Simulation summary

Task: estimate the HSE result for substitutional Sb on the Ga site (SbGa) in beta-gallium oxide (space group C2/m, #12) (charge +1, spin 1/2, on the Ga site with 6 O at a mean 2.00 Å, about Cs symmetry, nucleus: Ga with 4 O at 1.82 to 1.89 Å, 3.51 Å from the atom with the most spin, mean of 3 alike) (remark: this charge is never the stable one; the isotropic part lacks core polarization).
Answer: isotropic ⁶⁹Ga hyperfine coupling a 26.5 MHz and axial ⁶⁹Ga hyperfine coupling b (A∥ = a + 2b) 1.31 MHz

Q: What does HSE give for substitutional Pd on the Ga site (PdGa) in wurtzite gallium nitride (charge +1, spin 1, about C3v symmetry, nucleus: Ga with 4 N at 1.94 to 1.99 Å, 5.14 Å from the atom with the most spin) (remark: the isotropic part lacks core polarization)?
A: The isotropic ⁶⁹Ga hyperfine coupling a is -2.69 MHz and the axial ⁶⁹Ga hyperfine coupling b (A∥ = a + 2b) is 0.08 MHz.

Task: estimate the DD-PBE0 on HSE06 geometries result for substitutional S on the As site complexed with the Ga vacancy (SAs–VGa) in zincblende gallium arsenide (space group F-43m, #216) (charge 0, spin 1, about Cs symmetry, nucleus: Ga with 4 As at 2.46 to 2.48 Å, 4.5 Å from the atom with the most spin, mean of 2 alike) (remark: the ground state is unsure; the isotropic part lacks core polarization).
Answer: isotropic ⁶⁹Ga hyperfine coupling a 15.7 MHz and axial ⁶⁹Ga hyperfine coupling b (A∥ = a + 2b) 4.73 MHz

Task: estimate the PBEsol on HSE06 geometries result for Ga on Al's site next to O on N's site in wurtzite AlN (space group P63mc) (charge 0, spin 1/2, about Cs symmetry, nucleus: Ga with 3 N at 1.96 to 1.97 Å, part of the defect and with the most spin) (remark: this charge is never the stable one; the isotropic part lacks core polarization).
Answer: isotropic ⁶⁹Ga hyperfine coupling a 2518 MHz and axial ⁶⁹Ga hyperfine coupling b (A∥ = a + 2b) 71.9 MHz

Task: estimate the HSE result for substitutional vanadium on the Ga site in IGZO (space group P2/m, #10) (Ga and Zn ordered in rows, charge 0, spin 1, about Cs symmetry, nucleus: Ga with 5 O at 1.87 to 2.17 Å, 3.32 Å from the atom with the most spin, mean of 2 alike) (remark: the isotropic part lacks core polarization).
Answer: isotropic ⁶⁹Ga hyperfine coupling a 7.04 MHz and axial ⁶⁹Ga hyperfine coupling b (A∥ = a + 2b) 0.61 MHz

Q: What does HSE give for substitutional Ru on the Ga site (RuGa) in 3C-gallium phosphide (charge -1, spin 1, about C3v symmetry, nucleus: Ga with 4 P at 2.34 to 2.37 Å, 3.85 Å from the atom with the most spin, mean of 6 alike) (remark: the ground state is unsure; the isotropic part lacks core polarization)?
A: The isotropic ⁶⁹Ga hyperfine coupling a is 65.8 MHz and the axial ⁶⁹Ga hyperfine coupling b (A∥ = a + 2b) is 2.61 MHz.

Q: What does PBEsol on HSE06 geometries give for substitutional Ga on the Hf site complexed with a H interstitial (Ga_Hf–H_i) in ordered Hf0.5Zr0.5O2 (space group Pc, #7) (polar orthorhombic phase, Hf and Zr in alternate (001) planes, charge +1, spin 1/2, about C1 symmetry, nucleus: Ga with 5 O at 1.92 to 2.01 Å and 1 H at 2.15 Å, part of the defect, 2.5 Å from the atom with the most spin) (remark: a lower, rearranged state exists; the isotropic part lacks core polarization)?
A: The isotropic ⁶⁹Ga hyperfine coupling a is -20.1 MHz and the axial ⁶⁹Ga hyperfine coupling b (A∥ = a + 2b) is 0.95 MHz.